Computed values

epsilon-iron monosilicide in P2₁3, cubic by r2SCAN meta-GGA -> average volume per atom 11.0 Å³/atom